Simulation summary

GaMnCo2 in No. 123, ordered P4/mmm structure with 33% unlike-atom pairs by r2SCAN => N(E) within ~0.4 eV of EF 0.862 states/eV per atom, spin polarisation near the Fermi level -2.27 %, maximum site-projected spin moment 3.297 μ_B, energy difference ΔE with respect to the Fm-3m ordered configuration 53.74 meV atom⁻¹; vs measured: GaMnCo2 (L21, Fm-3m): ordered moment = 3 μB (for Mn)
Mn5Ge2 in C2/c by PET-OMat-S (machine-learned potential) => V/N 12.7 Å³/atom
NbInF8 in No. 38 by DD-RSH-CAM => calculated Eg 9.45 eV
AgNbHf in No. 107 by r2SCAN (remark: without LO-TO splitting) => top zone-centre optical mode 196 cm-1